Computed values

With SOGGA, we obtain for the (1 0 0) facet of TaFr2OCl5 (I4mm) (d_slab = 14.2 Å) an ionization potential of 6.55 eV.

With r2SCAN meta-GGA, we obtain for PdTiSi (P-62m) a computed band gap of 0.00 eV.

With HSE06 hybrid DFT, we obtain for the (1 0 0) facet of AuCsH3 (I4/mmm) (d_slab = 9.3 Å) a surface energy of 0.12 J/m2.

With rev-vdW-DF2, we obtain for a Pd dopant on a Co site (PdCo) in NiCoAs (F-43m) (on 1 of 8 sublattice sites) (remark: doubtful: it includes the strain energy of another functional's geometry) a substitution energy of 0.16 eV.

With vdW-DF3-opt2, we obtain for AlCoBe4 (F-43m) a computed widest gap near the Fermi level of 0.428 eV and a computed gap between filled and empty levels of 0.428 eV.

Calculations on RhSnBaGe2 (Fmm2) with PBEsol+DMFT yield a largest lasting moment of a d shell in the paramagnet of 0.045 μB, a largest instantaneous moment of a d shell of 1.135 μB and a mass enhancement of the quasiparticles of 1.034.

Calculations on SrRbSb (P4/nmm) with TASK yield an electron effective mass of 0.77 m_e.

With r2SCAN meta-GGA, we obtain for a neutral Mg vacancy in Mg2La3In4 (C2/m) (36-atom cell, from the pure elements) a formation energy of 1.20 eV.

Calculations on a neutral Sn vacancy (VSn) (site 1 of 3) in Sn3GeSSe7 (P3m1) (periodic cell with 48 atoms) with rVV10 yield a computed gap between filled and empty levels of 0.000 eV.

With SevenNet-0 (machine-learned potential), we obtain for a Cl dopant on a N site (ClN) in In3Y9N2 (P-3m1) (on 1 of 4 sublattice sites) a substitution energy of 1.61 eV.

Calculations on HfO2 (hafnium oxide) (Pbcn) with HSE06 hybrid DFT yield a median energy of the optical transitions of 10.92 eV.

With r2SCAN meta-GGA, we obtain for neutral antisite Ge on the Pd sublattice (GePd) (site 2 of 5) in Ag3Pd12Ge (P4/mmm) (periodic cell with 32 atoms) a mean outward shift of the defect site's first shell of neighbours of -0.055 Å and a largest shift of a host atom of 0.085 Å.

With TM, we obtain for PtCs4O4 (I4/m) (remark: doubtful: it includes the strain energy of another functional's geometry) a formation energy of -1.13 eV/atom.

Calculations on the (100) surface of Ag2In3 (C2/m) (9.0 Å film) with optB88-vdW yield a surface energy of 0.50 J/m2.

With r2SCAN meta-GGA, we obtain for a Ta dopant on a Ti site (TaTi) in β-AuTi3 (on 1 of 24 sublattice sites) a lattice constant a of 5.088 Å, a mean distance from the doped site to its 14 nearest neighbours of 2.964 Å and a change in volume per atom of 0.266 %.

With r2SCAN+D4, we obtain for a neutral S vacancy (VS) (6-fold site) in Bi2Sb2S3 (R-3m) (28-atom supercell, referenced to the pure elements) a formation energy of 2.43 eV.

With HSE06 hybrid DFT, we obtain for the (1 1 0) facet of AuIrTi4 (P4/mmm) (d_slab = 4.3 Å) a work function of 4.25 eV.

With vdW-DF-cx, we obtain for neutral antisite Mn on the Pd sublattice (MnPd) (site 3 of 3) in Pd5Mn (Amm2) (periodic cell with 36 atoms) a density of states within about 0.4 eV of the Fermi level of 1.098 states/eV per atom, a spin polarisation near the Fermi level of 2.53 %, a net spin moment of the cell of 4.772 μB and a largest spin moment on one atom of 3.798 μB.

With PET-MAD-S 1.6 (machine-learned potential), we obtain for the (1 0 1) facet of PdNb (P4/mmm) (d_slab = 6.9 Å) a surface energy of 2.23 J/m2.

With HSE06 hybrid DFT, we obtain for PtPd5Mg2B (I4mm) (remark: doubtful: it includes the strain energy of another functional's geometry) an energy of mixing from Mg2Pt6B and Mg2Pd6B in the Fm-3m structure of -8.914 meV/atom.

Calculations on PuI3 (Cmcm) with HSE06+D3(BJ) (remark: doubtful) yield a computed band gap of 1.91 eV.

With rev-vdW-DF2, we obtain for a (010) slab of Y3Si (roughly 14 Å in thickness, outermost Y sites occupied by Lu) a density of states within about 0.2 eV of the Fermi level of 1.149 states/eV per atom.

With TPSS, we obtain for a neutral Rh-on-Al antisite (site 5 of 6) in Ir3RhAl6 (P3m1) (30-atom cell, from the pure elements) (remark: doubtful: it includes the strain energy of another functional's geometry) a formation energy of 2.15 eV.

With r2SCAN meta-GGA, we obtain for Pb substituting for Ag in LaAu4Ag2 (I4/mmm) (25% Pb) a lattice constant a of 7.273 Å, a lattice constant c of 5.516 Å, a mean distance from the doped site to its 10 nearest neighbours of 2.969 Å and a change in volume per atom of 3.092 %.

Calculations on a Rh dopant on a Cr site (RhCr) in C11b AlCr2 (on 1 of 18 sublattice sites) with r2SCAN-L yield a substitution energy of -0.87 eV.

Calculations on the (1 0 1) facet of Al3Cu2Ru (P4/mmm) (d_slab = 14.2 Å) with GGA-PBEsol yield a work function of 4.51 eV.

With GGA-PBEsol, we obtain for a vanadium dopant on a Cu site in 2H-CuScO2 (V doping level: 5.56%) a net spin moment of the cell of 2 μB and a largest spin moment on one atom of 1.297 μB.

Calculations on an ultrathin sheet of PbAgI3 (Cmc2_1) (2L) with r2SCAN+D3(BJ) (remark: doubtful: the result may have an error that comes from the set-up or the analysis) yield an electron effective mass of 0.46 m_e.

Calculations on a neutral Ge interstitial (Ge_i) in ZrGe (zirconium monogermanide) (Cmcm) (24-atom cell, Zr-rich growth conditions) with HSE06 hybrid DFT (remark: doubtful: it includes the strain energy of another functional's geometry) yield a formation energy of 6.20 eV.

Calculations on SnTeS4 (C2/m) with rVV10 yield a volume of 24.6 Å³/atom.

With GGA-PBEsol, we obtain for the (0 0 1) facet of Al3V2 (P4_132) (d_slab = 10.0 Å) a density of states within about 0.2 eV of the Fermi level of 0.812 states/eV per atom.

Calculations on the (0001) facet of Ag7Pd2 (P-31m) (d_slab = 6.9 Å) with HSE06 hybrid DFT (remark: doubtful: it includes the strain energy of another functional's geometry) yield a surface energy of 0.79 J/m2.